* delafossite CuRhO2 in R-3m, (10-11) surface: r²SCAN+U surface energy σ 1.69 J m⁻²